Calculated properties

triclinic Zn₂(HPO₃)₂·5H₂O (P-1), valence-band holes / r²SCAN+SOC (remark: The holes are so heavy that they may hop rather than move in bands, which the calculation assumes) / Seebeck coefficient (1e+18 cm⁻³ doping, 900 K) 798 μV K⁻¹ / Seebeck coefficient (1e+19 cm⁻³ doping, 900 K) 600 μV K⁻¹ / Seebeck coefficient (1e+20 cm⁻³ doping, 900 K) 401 μV K⁻¹ / Seebeck coefficient (1e+21 cm⁻³ doping, 900 K) 200 μV K⁻¹